Computed values

In_4 on the α-cristobalite SiO₂(101) surface, surface F concentration 4.9 nm⁻², lowest form found, unreacted with the surface by rev-vdW-DF2 (remark: the same calculation in r2SCAN+rVV10 missed its lab check) -> island binding energy per atom with respect to well-separated adatoms (> 0 if bound) 1.06 eV, E_bind per atom, free-atom reference (positive = stable) 1.33 eV, E_2 + E_2 − EN (adsorbed clusters, N the total number of atoms) 2.00 eV
clean distorted cubic TaN(100) surface with an adsorbed Sn_4 cluster, lowest form found, unreacted with the surface by r2SCAN+rVV10 (remark: this method missed its lab check; the slab's magnetism may be an artefact; a soft, vacancy-free slab, unlike the real crystal) -> island binding energy per atom with respect to well-separated adatoms (> 0 if bound) -0.07 eV, detachment energy of one atom to an isolated adatom -0.02 eV, E_bind per atom, free-atom reference (positive = stable) 3.49 eV, E_2 + E_2 − EN (adsorbed clusters, N the total number of atoms) -0.14 eV
Al_5/hydroxylated α-Al₂O₃(0001) with 15.3 μ-OH per nm², lowest form found, unreacted with the surface by r2SCAN+rVV10 (remark: this method missed its lab check; rests on an intact structure that is metastable against reacting with the surface) -> island binding energy per atom with respect to well-separated adatoms (> 0 if bound) 1.18 eV, formation energy per atom relative to the bulk metal 1.24 eV, E_bind per atom, free-atom reference (positive = stable) 2.50 eV, E_3 + E_2 − EN (adsorbed clusters, N the total number of atoms) 2.72 eV
Mn_6/m-HfO₂(1̄11) (clean surface), lowest form found, unreacted with the surface by rev-vdW-DF2 (remark: the same calculation in r2SCAN+rVV10 missed its lab check; rests on an intact structure that is metastable against reacting with the surface; the program warned about an electronic state; a cluster changed between flat and heaped in this method; the flat form isn't level) -> island binding energy per atom with respect to well-separated adatoms (> 0 if bound) 1.06 eV, detachment energy of one atom to an isolated adatom 1.68 eV
Ag 4-mer on monolayer hexagonal BN, lowest form found, unreacted with the surface by r2SCAN+rVV10 (remark: this method missed its lab check) -> island binding energy per atom with respect to well-separated adatoms (> 0 if bound) 1.19 eV, detachment energy of one atom to an isolated adatom 1.97 eV, formation energy per atom relative to the bulk metal 1.69 eV, E_bind per atom, free-atom reference (positive = stable) 1.48 eV, E_2 + E_2 − EN (adsorbed clusters, N the total number of atoms) 1.20 eV
a 5-atom Mo cluster on Co(0001), lowest form found, unreacted with the surface by r2SCAN+rVV10 (remark: this method missed its lab check; rests on an intact structure that is metastable against reacting with the surface) -> island binding energy per atom with respect to well-separated adatoms (> 0 if bound) 1.07 eV, detachment energy of one atom to an isolated adatom 0.87 eV, formation energy per atom relative to the bulk metal 1.53 eV, E_bind per atom, free-atom reference (positive = stable) 4.45 eV, E_3 + E_2 − EN (adsorbed clusters, N the total number of atoms) 1.17 eV
molybdenum cluster (n = 2) on a monolayer MoS₂ support, lowest form found, unreacted with the surface by r2SCAN+rVV10 (remark: this method missed its lab check; rests on an intact structure that is metastable against reacting with the surface) -> island binding energy per atom with respect to well-separated adatoms (> 0 if bound) 0.90 eV, detachment energy of one atom to an isolated adatom 1.81 eV, formation energy per atom relative to the bulk metal 3.93 eV, E_bind per atom, free-atom reference (positive = stable) 2.06 eV
a 4-atom Ir cluster on bare NiAl(110), lowest form found, unreacted with the surface by r2SCAN+rVV10 (remark: this method missed its lab check; a larger cell may hold a lower, longer shape; rests on an intact structure that is metastable against reacting with the surface) -> island binding energy per atom with respect to well-separated adatoms (> 0 if bound) 0.50 eV, detachment energy of one atom to an isolated adatom 0.60 eV, formation energy per atom relative to the bulk metal 1.38 eV, E_bind per atom, free-atom reference (positive = stable) 6.20 eV, E_2 + E_2 − EN (adsorbed clusters, N the total number of atoms) 1.11 eV
Cu_5 on clean Ti-terminated TiN(111), lowest form found, unreacted with the surface by RPBE (remark: the same calculation in r2SCAN+rVV10 missed its lab check; a larger cell may hold a lower, longer shape; the slab's magnetism may be an artefact) -> island binding energy per atom with respect to well-separated adatoms (> 0 if bound) 0.16 eV, formation energy per atom relative to the bulk metal -0.21 eV, E_bind per atom, free-atom reference (positive = stable) 3.25 eV, E_3 + E_2 − EN (adsorbed clusters, N the total number of atoms) 0.26 eV
a 4-atom Mo cluster on Ta(110), lowest form found, unreacted with the surface by RPBE (remark: the same calculation in r2SCAN+rVV10 missed its lab check) -> island binding energy per atom with respect to well-separated adatoms (> 0 if bound) 0.44 eV, detachment energy of one atom to an isolated adatom 0.80 eV, formation energy per atom relative to the bulk metal 0.51 eV, E_bind per atom, free-atom reference (positive = stable) 5.14 eV, E_2 + E_2 − EN (adsorbed clusters, N the total number of atoms) 0.86 eV
6-atom Cu cluster adsorbed on Cl-passivated Si(100)-2×1, one Cl bonded to every dimer atom, lowest form found, unreacted with the surface by rev-vdW-DF2 (remark: the same calculation in r2SCAN+rVV10 missed its lab check; an atom lies within the surface; a larger cell may hold a lower, longer shape; rests on an intact structure that is metastable against reacting with the surface) -> island binding energy per atom with respect to well-separated adatoms (> 0 if bound) 0.67 eV, detachment energy of one atom to an isolated adatom 0.63 eV, formation energy per atom relative to the bulk metal 1.17 eV, E_bind per atom, free-atom reference (positive = stable) 2.42 eV, E_4 + E_2 − EN (adsorbed clusters, N the total number of atoms) 0.70 eV, E_3 + E_3 − EN (adsorbed clusters, N the total number of atoms) 0.73 eV
Mo_3 cluster on Ru(0001) with a 1/4 ML (2×2) O overlayer in hcp hollow sites, lowest form found, unreacted with the surface by RPBE (remark: the same calculation in r2SCAN+rVV10 missed its lab check; rests on an intact structure that is metastable against reacting with the surface) -> island binding energy per atom with respect to well-separated adatoms (> 0 if bound) 0.71 eV, detachment energy of one atom to an isolated adatom 1.14 eV, formation energy per atom relative to the bulk metal 1.54 eV, E_bind per atom, free-atom reference (positive = stable) 4.11 eV
a 2-atom Ti cluster on graphene, lowest form found, unreacted with the surface by r2SCAN+rVV10 (remark: this method missed its lab check) -> island binding energy per atom with respect to well-separated adatoms (> 0 if bound) 0.75 eV, detachment energy of one atom to an isolated adatom 1.50 eV, formation energy per atom relative to the bulk metal 2.65 eV, E_bind per atom, free-atom reference (positive = stable) 2.22 eV
clean GaN(101̄0) surface with an adsorbed Au_2 cluster, lowest form found, unreacted with the surface by r2SCAN+rVV10 (remark: this method missed its lab check) -> island binding energy per atom with respect to well-separated adatoms (> 0 if bound) 0.60 eV, detachment energy of one atom to an isolated adatom 1.20 eV, formation energy per atom relative to the bulk metal 0.92 eV, E_bind per atom, free-atom reference (positive = stable) 2.90 eV
supported Ta_4 cluster on 1L HfS₂ (1T polytype), lowest form found, unreacted with the surface by rev-vdW-DF2 (remark: the same calculation in r2SCAN+rVV10 missed its lab check; rests on an intact structure that is metastable against reacting with the surface) -> island binding energy per atom with respect to well-separated adatoms (> 0 if bound) 0.38 eV, formation energy per atom relative to the bulk metal 2.40 eV, E_bind per atom, free-atom reference (positive = stable) 5.85 eV, E_2 + E_2 − EN (adsorbed clusters, N the total number of atoms) 3.20 eV
Mo(110)-supported Ir2 cluster, lowest form found, unreacted with the surface by RPBE (remark: the same calculation in r2SCAN+rVV10 missed its lab check) -> island binding energy per atom with respect to well-separated adatoms (> 0 if bound) -0.02 eV, detachment energy of one atom to an isolated adatom -0.03 eV, formation energy per atom relative to the bulk metal -0.14 eV, E_bind per atom, free-atom reference (positive = stable) 6.67 eV
a 5-atom Pt cluster on Ag(111), lowest form found, unreacted with the surface by r2SCAN+rVV10 (remark: this method missed its lab check; a larger cell may hold a lower, longer shape; rests on an intact structure that is metastable against reacting with the surface) -> island binding energy per atom with respect to well-separated adatoms (> 0 if bound) 0.84 eV, detachment energy of one atom to an isolated adatom 1.36 eV, formation energy per atom relative to the bulk metal 1.22 eV, E_bind per atom, free-atom reference (positive = stable) 4.89 eV, E_3 + E_2 − EN (adsorbed clusters, N the total number of atoms) 1.71 eV
Cu_5 on bare CoSi₂(111) terminated by a Si-Co-Si trilayer, lowest form found, unreacted with the surface by RPBE (remark: the same calculation in r2SCAN+rVV10 missed its lab check; a larger cell may hold a lower, longer shape) -> island binding energy per atom with respect to well-separated adatoms (> 0 if bound) -0.56 eV, detachment energy of one atom to an isolated adatom -0.90 eV, formation energy per atom relative to the bulk metal -0.05 eV, E_bind per atom, free-atom reference (positive = stable) 3.09 eV
a 3-atom W cluster on W(110), with half a layer of O in threefold hollows (2×1), lowest form found, including any reaction with the surface by r2SCAN+rVV10 (remark: this method missed its lab check; it reacts with the surface, and a lower structure may well be missing) -> island binding energy per atom with respect to well-separated adatoms (> 0 if bound) 1.29 eV, formation energy per atom relative to the bulk metal 1.24 eV, E_bind per atom, free-atom reference (positive = stable) 7.11 eV
a 2-atom Co cluster on bare Ge(100), with buckled dimers (p(2×2)), lowest form found, including any reaction with the surface by HSE06+D3(BJ)//r2SCAN+rVV10 (remark: the same calculation in r2SCAN+rVV10 missed its lab check; an atom lies within the surface; it reacts with the surface, and a lower structure may well be missing) -> island binding energy per atom with respect to well-separated adatoms (> 0 if bound) 0.85 eV, E_bind per atom, free-atom reference (positive = stable) 2.42 eV
Cu_2/Si₀.₅Ge₀.₅(100)-(2×1) with each surface dimer atom capped by one H, lowest form found, unreacted with the surface by rev-vdW-DF2 (remark: the same calculation in r2SCAN+rVV10 missed its lab check; an atom lies within the surface; includes the cost of raising sunken adatoms to the surface; rests on an intact structure that is metastable against reacting with the surface) -> island binding energy per atom with respect to well-separated adatoms (> 0 if bound) 0.44 eV, detachment energy of one atom to an isolated adatom 0.88 eV
clean AlN(101̄0) surface with an adsorbed Ag_2 cluster, lowest form found, unreacted with the surface by rev-vdW-DF2 (remark: the same calculation in r2SCAN+rVV10 missed its lab check) -> island binding energy per atom with respect to well-separated adatoms (> 0 if bound) 0.61 eV, detachment energy of one atom to an isolated adatom 1.23 eV, formation energy per atom relative to the bulk metal 0.71 eV, E_bind per atom, free-atom reference (positive = stable) 2.05 eV
Rh_5 on clean W-terminated WC(0001), lowest form found, unreacted with the surface by PBEsol (remark: the same calculation in r2SCAN+rVV10 missed its lab check; a larger cell may hold a lower, longer shape) -> island binding energy per atom with respect to well-separated adatoms (> 0 if bound) 0.25 eV, detachment energy of one atom to an isolated adatom 0.30 eV, formation energy per atom relative to the bulk metal -0.30 eV, E_bind per atom, free-atom reference (positive = stable) 6.98 eV, E_3 + E_2 − EN (adsorbed clusters, N the total number of atoms) 0.55 eV
Cu(111)-supported Al3 cluster, lowest form found, unreacted with the surface by r2SCAN+rVV10 (remark: this method missed its lab check) -> island binding energy per atom with respect to well-separated adatoms (> 0 if bound) 0.27 eV, detachment energy of one atom to an isolated adatom 0.51 eV, formation energy per atom relative to the bulk metal 0.13 eV, E_bind per atom, free-atom reference (positive = stable) 3.60 eV